{"formula": "BiAlPAs", "sg": "P3m1", "xc": "PBEsol", "density [g/cm3]": 5.191, "mean nearest-neighbor separation [angstrom]": 2.503, "cell parameter a [angstrom]": 4.020, "lattice constant c [angstrom]": 7.814, "average nearest-neighbor distance at the 4-coordinate Bi site [angstrom]": 2.838}
{"formula": "ScInN2", "sg": "P4/mmm", "xc": "PBEsol", "density [g/cm3]": 6.548, "mean nearest-neighbor separation [angstrom]": 2.274}